formula  space group  system  functional  remark  result
titanium film strained to the in-plane lattice constant of bare TiN(100)  -  1 monolayer  r2SCAN+rVV10  -  workfunction 3.97 eV; shortest distance between the first layer and substrate N atoms 1.99 Å; Bader atomic charge averaged over the first layer 0.43 e; absolute Hirshfeld spin moment per atom of the top layer 1.11 μ_B; d-band center of the topmost atomic layer (E_F = 0) 1.07 eV
added Na atom in a-Si3N4  -  charge +1, mean over cells  DFT (r2SCAN)  not checked against measurements; a learned potential made the glass; the guest binds to a flaw of the glass in some cells; a lower path may be missing  migration energy barrier to a distance of 10 Å, referenced to the lowest site 3.36 eV
bare, unpassivated (-111) surface of the monoclinic polymorph of HfO2  -  surface Hf atom (bonded to 6 O, and to O of the adsorbate; 1.3 Å below the adsorbate-free surface's top heavy atom) beside intact adsorbed H2O, coverage 0.76 per nm²  HSE06 ΔSCF on r2SCAN+rVV10 geometries  its lab check passed, but had no case like this; at best metastable, as a reacted form is lower; less sure for a transition metal in a compound  Hf 4f7/2 binding energy shift relative to the substrate peak 0.11 eV
anatase TiO2(001) surface hydroxylated with 4.7 singly coordinated (terminal) OH per nm²  -  reaction O-H* + (O)2TiCl2* → (O)3TiCl* + HCl (later ligand exchange; following O-H* + TiCl4 → O-TiCl3* + HCl and then O-H* + O-TiCl3* → (O)2TiCl2* + HCl; the grafted Ti is bonded to two O of the surface), 1.28 nm² cell  r2SCAN+rVV10  may be largely strain  product-state bond length of the newly formed Ti–O bond 1.90 Å
reaction GaHI2⁺(g) → GaHI(g) + I⁺(g)  -  -  ωB97M-V//ωB97X-D3(BJ)  not checked against measurements  fragmentation energy at 0 K 4.00 eV
4H-carborundum  -  complex of a C interstitial and the H interstitial, 4H polytype, charge 0, spin 1/2, about Cs symmetry, nucleus: H with 1 C at 1.09 Å, part of the defect, 2.04 Å from the atom with the most spin  hybrid DFT (HSE06)  -  ¹H A-tensor principal component of least magnitude 0.94 MHz; intermediate-magnitude principal value of the ¹H hyperfine tensor -8.24 MHz; largest-magnitude principal value of the ¹H hyperfine tensor -11.4 MHz
gaseous HfBr(NMe2)  -  name: bromo(dimethylamido)hafnium  B2GP-PLYP-D3(BJ)//ωB97X-D3(BJ)  the spin-orbit correction may lower a closed shell slightly too much  electronic energy of the triplet state with respect to the singlet state 0.55 eV
Pbca-ZrO2 (antipolar orthorhombic polymorph)  -  clamped to the polar phase's (111) plane at -1% biaxial strain, in its own lowest orientation  HSE06 on r2SCAN+rVV10 geometries  not checked against measurements  theoretical E_g 5.51 eV
N-for-O substitution in amorphous Ga-Zn oxide with 1 Ga to every 5 Zn  -  at an O site originally bonded to Zn at 1.85 Å, Zn at 1.94 Å, Zn at 2.02 Å, Zn at 2.44 Å  DFT (r2SCAN)  a learned potential made the glass; not checked against measurements, and a related check on crystals missed; the RPA puts such levels lower in energy; one site in one model; includes a lasting rearrangement of the glass  E_c − ε(-/+) 0.69 eV
SiH2F2* → SiHF2* + H* on the Si-terminated NbSi2(10-12) surface  -  -  r2SCAN+rVV10//rev-vdW-DF2  the same calculation in rev-vdW-DF2 missed its lab check  forward activation barrier from the adsorbed reactant 0.09 eV; apparent activation energy relative to the gas-phase reactant -0.87 eV
Al(CH3)2Cl_ads on molybdenum (111)  -  -  detailed balance with unit sticking on r2SCAN+rVV10//rev-vdW-DF2  the same calculation in rev-vdW-DF2 missed its lab check on binding energies  log10(k_d/s⁻¹) for desorption at 200 °C -21.2; log10(k_d/s⁻¹) for desorption at 300 °C -14.3; log10(k_d/s⁻¹) for desorption at 400 °C -9.4
CH3CN on Al/Ni-terminated NiAl(110)  -  -  RPBE//rev-vdW-DF2  the same calculation in rev-vdW-DF2 missed its lab check  ΔE_ads (negative for stable adsorption) -0.13 eV; formation energy relative to CH4(g), NH3(g) and H2(g) 3.36 eV
fluorinated β-Ga2O3(010) with 11.6 F/nm²  -  reaction Ga(CH3CN)2* + 3 F* → Ga vacancy + GaF3(CH3CN)2(g) at a top Ga atom (originally bonded to 3 F and 2 O), 1.37 nm² cell  HSE06-D3(BJ)//r2SCAN+rVV10  not checked against measurements; a state may be metastable; the surface is metastable, as it has a lower form  energy to desorb the etch product 4.61 eV
F-43m InP with [C_P] = 1.2×10²¹ cm⁻³ (6.25% of P sites)  -  periodic array of neutral dopants, at the undoped r2SCAN+rVV10 lattice, no spin-orbit coupling  TASK on r2SCAN geometries  not checked against measurements  depth of E_F below the valence-band edge for rigid undoped-host bands with the same hole count 0.286 eV; density of states at the Fermi energy for a rigid-band model of the pristine host with equal hole density 6.8e+21 per eV per cm³
ferroelectric orthorhombic (Pca2_1) ZrO2(001) sandwiched between WSi2(110) electrodes under short-circuit conditions  -  8 cation planes thick, tetragonal WSi2 strained to fit the film, abrupt single-domain model, polarization counted from cubic fluorite, at the interface that the polarization points away from  r2SCAN+rVV10  not checked against measurements; the electrode is strained by up to 7.2%  Zr(film)–Si(electrode) contacts per unit interface area 6.3 per nm²; smallest interatomic separation between film-side Zr and electrode-side Si 2.92 Å; avg. contact length, film Zr to electrode Si 3.26 Å; Zr(film)–W(electrode) contacts per unit interface area 7.5 per nm²; smallest interatomic separation between film-side Zr and electrode-side W 3.41 Å; avg. contact length, film Zr to electrode W 3.61 Å
CH3OH* → CH2OH* + H* on Rh(211)  -  -  RPBE//rev-vdW-DF2  not checked against measurements  reaction energy for separately adsorbed reactants and products -0.16 eV
amorphous SiO2 with a methylated surface, used as a model of SiOCH, having 2.8 Si-CH3 and 1.4 OH per square nanometer  -  reaction [C4H12NSi]* + RuCpEt(CO)2 → [C4H12NSi]Ru(C5H5)Et(CO)* + CO (RuCpEt(CO)2 = dicarbonyl(cyclopentadienyl)(ethyl)ruthenium) at a full inhibitor layer of bis(dimethylamino)dimethylsilane (bound by SiMe2(NMe2)2 + H* → SiC4H12N* + C2H7N; 0.7 per nm²), 1.45 nm² cell, gas at 10 Pa  transition-state theory on HSE06-D3(BJ)//r2SCAN+rVV10  not checked against measurements; from a constrained structure, not a true saddle; one patch of a glass that a learned potential made; the slab may have a lower form; with estimated vibrations  log10 of the surface reaction rate constant relative to the adsorbed state, k in s⁻¹, T = 250 °C -12.8
bare Ru(0001)  -  surface Ru atom (bonded to 9 Ru, and to Br of the adsorbate; level with the adsorbate-free surface's top heavy atom; one of 3 alike) beside adsorbed atomic Br, coverage 0.99 per nm²  r2SCAN on r2SCAN+rVV10 geometries  -  Bader effective charge of ruthenium in the ground state 0.04 e; atoms-in-molecules (AIM) charge on Ru with the core vacancy present and its charge counted -0.24 e
indium gallium zinc oxide (InGaZnO4)  P2/m  complex of a missing O atom and a missing O atom, with its cations ordered, on the O site with 1 Ga + 3 In neighbours at a mean 2.15 Å and the O site with 1 Ga + 3 In neighbours at a mean 2.15 Å, net spin 1 μB at charge +3 and 0 μB at charge +2  DD-r2SCAN  one charge is never the lowest (negative U); from an extrapolated curve; such barriers missed their lab check, and real ones can be far lower  classical electron trapping barrier from configuration-coordinate potential energy curves, defect charge +3 before capture 0.45 eV
the gas-phase dissociation Ir(acac)(C4H6) → Ir(C4H6) + acac  -  acac: acetylacetonato, ligand: butadiene  B2GP-PLYP-D3(BJ)//ωB97X-D3(BJ)  not checked against measurements  bond dissociation energy at 0 K 5.42 eV
gas-phase reaction ZrCl3(NHiPr) → ZrCl3 + NHiPr  -  -  a collision-limit estimate on r2SCAN-D4//PBE0-D3(BJ)  not checked against measurements  log10 of the upper limit to the high-pressure-limit rate constant (s⁻¹) at 200 °C -23.0; log10 of the upper limit to the high-pressure-limit rate constant (s⁻¹) at 300 °C -15.6; log10 of the upper limit to the high-pressure-limit rate constant (s⁻¹) at 400 °C -10.3
amorphous In-Zn oxide (In:Zn = 1:3)  -  Zn atom (bonded to 3 O; to 4 O without the defect; 1.48 Å from the defect) at an O vacancy holding one H (charge -1; as H on metal; the missing O was bonded to 1 In and 3 Zn; nearest metals Zn at 1.5 Å, Zn at 1.7 Å, Zn at 1.8 Å, Zn at 2.6 Å and Zn at 2.9 Å)  HSE06 on r2SCAN geometries  such values missed their lab check; a learned potential made the glass; metals trap two of the electrons, and in HSE06 such forms are almost never as stable as charge +1  C_Q (e²qQ/h) of ⁶⁷Zn 14.8 MHz
reconstructed hydroxylated (0001) surface of hexagonal La2O3, carrying OH groups, following adsorption of 6.7 HCl per nm²  -  1.20 nm² cell  HSE06//r2SCAN+rVV10  a rebuilt layer, which a real surface needn't reach  valence band maximum of the slab's upper half relative to vacuum -7.44 eV; CBM of the slab's upper half vs. vacuum -1.89 eV
β-Ga2O3 (C2/m) with Sb on 2.5% of the Ga sites (9.5×10²⁰ cm⁻³)  -  periodic array of neutral dopants, site beside 6 O, at the undoped r2SCAN lattice, site symmetry m, no spin-orbit coupling  LAK on r2SCAN geometries  not checked against measurements  ΔE_V on doping (host-core aligned) -0.017 eV; Bloch character retained by the valence band edge 97 %; Sb contribution to the valence band maximum 0.1 %